Computed values

- orthorhombic LaZn$_{2}$GaGe (space group Imm2, #44), (100) surface, 8.5-Å-thick slab: BLYP work function Φ 3.23 eV
- Mg3ZnO4 (space group Imm2), (100) surface, 8.7 Å film: r2SCAN meta-GGA electron affinity χ 2.40 eV
- tetragonal Sr$_{2}$PdAg$_{3}$Sb$_{4}$ (space group P$\bar{4}$m2, #115), neutral Pd vacancy, 40-atom supercell: r2SCAN meta-GGA near-Fermi-level density of states (DOS, window half-width ≈ 0.4 eV) 0.381 states/eV per atom
- monoclinic Ni$_{2}$Mn$_{3}$O$_{8}$ (space group C2/m, #12), Cu dopant on a Ni site, substituted fraction x = 1/8: DFT (PBEsol) net spin magnetic moment per cell 21 Bohr magnetons, largest local spin magnetic moment μ$_{spin}$ 2.406 Bohr magnetons
- tetragonal SnZn$_{2}$HgS$_{4}$ (space group P$\bar{4}$2m, #111): rev-vdW-DF2 near-Fermi-level density of states (DOS, window half-width ≈ 0.4 eV) 0.110 states/eV per atom
- GaAl4AsSb4 (space group Imm2): PET-OMat-S (machine-learned potential) formation energy per atom -0.19 eV/atom
- tetragonal Mg$_{2}$ZrRh (space group P4mm, #99), (110) surface, 9.2-Å-thick slab: DFT (PBEsol) γ$_{surf}$ 1.28 J/m²
- Re2SeTe3 (space group P-1), neutral Se interstitial, 36-atom cell, from the pure elements: DFT (PBEsol) (remark: doubtful: it includes the strain energy of another functional's geometry) energy of formation 1.59 eV